DFT results

crystal, system, functional, remark, "Rice-Wang change in cleavage work per impurity atom (negative when embrittling), impurity left in place on cleavage [eV]"
H at the Σ11 (113)[1-10] symmetric tilt grain boundary in fcc Cu, one solute atom per 0.85 nm², DFT-PBEsol, only its sign in r2SCAN was checked against measurements, -0.58